First-principles data

MnRh₆Al₅(010) (#65), film 6.3 angstroms in thickness by r2SCAN -> density of states within about 0.2 eV of the Fermi level 0.430 states/eV per atom, largest spin moment on one atom 3.849 μB
ZrPt4S5Se5 (Cm) by HISS+SOC -> calculated band gap 1.2 eV
TaMoS₃Te (#6), neutral S vacancy (V_{S}) (site 6 of 6), 24-atom supercell, referenced to the pure elements by r²SCAN+D3(BJ) -> formation energy 3.3 eV
MgRh₂Bi₄ (#166), Ag incorporated on the Mg sublattice (Ag_{Mg}), 1/4 substitution by HSE06 -> substitution energy 1.0 eV
InGaSSe (#31) by LDA -> mean electron effective mass 0.23 m_e
Ba2LaTi3O9 (P2/m), Nb substituting for Ti (site 2 of 2), 1 in 6 by r2SCAN -> lattice constant a 5.657 Å, lattice constant b 3.986 Å, lattice constant c 8.934 Å, mean distance from the doped site to its 6 nearest neighbours 2.015 Å, change in volume per atom 1.564 %
Ba₂TiFeO₆ (#225), neutral Fe vacancy (V_{Fe}), 40-atom supercell, referenced to the pure elements by PBEsol -> formation energy 6.8 eV
GaBiTe₂(10-10) (#166), film 5.1 angstroms in thickness by HISS -> electron affinity 4.3 eV
SrCuBi (#129) by PBEsol -> bulk modulus 44 GPa
Fe₆NiPt (#123) by r2SCAN -> net magnetic moment 2.3 μB/atom
LiFeAl₂O₆ (#12), Ru incorporated on the Fe sublattice (Ru_{Fe}), 1/5 substitution by HSE06 (remark: not the ground state; doubtful: two programs disagree under PBEsol) -> substitution energy 0.3 eV
Ca5SbP2 (I4/mcm) by HSE06 -> density of states within about 0.4 eV of the Fermi level 0.250 states/eV per atom
RuIr2Co2 (P-3m1), (10-10) surface, 4.6 Å film by SevenNet-l3i5 (machine-learned potential) -> surface energy 2.5 J/m2
ZrTi2TaGe2 (P4mm), neutral Ta vacancy, 24-atom cell, from the pure elements by r2SCAN -> formation energy 2.8 eV
CrCo₈ (#139), Mn incorporated on the Co sublattice (Mn_{Co}) (next to 11 Co and 1 Cr), 1/24 substitution by r2SCAN (remark: doubtful: the cells may be in different spin or electronic states, so their differences needn't come from the stated change) -> density of states within about 0.4 eV of the Fermi level 0.860 states/eV per atom, spin polarisation near the Fermi level -68.20 %, net spin moment of the cell 33.56 μB, largest spin moment on one atom 3.283 μB
InGa₄Al₃P₈ (#115), neutral In antisite on the Al site (In_{Al}) (site 2 of 2), supercell of 32 atoms by B1WC -> calculated widest gap near the Fermi level 2.201 eV, calculated gap between filled and empty levels 2.201 eV
BaSrAg₂Sb₂ (#164), neutral Sb vacancy (V_{Sb}), 24-atom supercell, referenced to the pure elements by MS0 (remark: doubtful: it includes the strain energy of another functional's geometry) -> formation energy 3.2 eV
NbVO₅(100) (#129), film 13.5 angstroms in thickness by HSE06 -> calculated smallest direct gap 3.456 eV
Mg6Pt5Ag, (001) film, about 14 Å thick ({101} on the underlying tetragonal axes), with In for the outermost Mg by r2SCAN -> work function 4.4 eV
K₂NaIrCl₆ (#87), neutral H interstitial (Hᵢ), supercell of 30 atoms by r2SCAN -> net spin moment of the cell 1 μB
Sc₂Ir₃Ga (#164) by PET-MAD-S 1.6 (machine-learned potential) -> bulk modulus 188 GPa
WMo2CrN4 (P3m1), C substituting for N (site 5 of 8), 12.5% C by LDA (remark: doubtful: the average over energy may be far from the value at the Fermi level itself, and can even change the other way) -> density of states within about 0.4 eV of the Fermi level 0.434 states/eV per atom
Fe₂Co₂Ni (#107) by PBEsol -> calculated band gap 0.0 eV
Ta₃NbAu₈ (#71) by PET-OMat-S (machine-learned potential) -> shear modulus (Hill average) 65.54 GPa, Young's modulus (Hill average) 175.5 GPa, highest zone-centre vibration of the computed cell 182.4 cm⁻¹, energy of mixing from NbAu2 and TaAu2 in the P6/mmm structure 0.189 meV/atom, Poisson's ratio (Hill average) 0.339, longitudinal speed of sound in a polycrystal 3.917 km/s
Pd₄Au₂Cu₅(100) (#12), film 12.8 angstroms in thickness by LDA (remark: doubtful: it includes the strain energy of another functional's geometry) -> surface energy 2.2 J/m2
Si3C2Ge (Pmn21) by PET-MAD-S 1.6 (machine-learned potential) -> formation energy 0.1 eV/atom
Al₂InAs₃ (#36) by HSE06 -> mean distance from Al to its 4 nearest neighbours 2.461 Å
InGaAlN₃ (#9), Cd incorporated on the In sublattice (Cd_{In}), 1/6 substitution by r2SCAN -> substitution energy 2.5 eV
LiInMn₄Rh₆ (#139) by r2SCAN -> formation energy -0.4 eV/atom
V2W (P-3m1), (10-10) surface, 11.0 Å film by v2-sregTM -> work function 4.0 eV
Hg₃AsS₄Br (#186), In incorporated on the Hg sublattice (In_{Hg}), 1/12 substitution by vdW-DF-C09 (remark: doubtful) -> net spin moment of the cell 0.000 μB, largest spin moment on one atom 0.000 μB
SrAl₂Te₄, slab cut parallel to the (100) plane, approximately 12 Å thick, indexed in the ordered unit cell, with S on the outermost Te sites by r2SCAN -> ionization energy 5.7 eV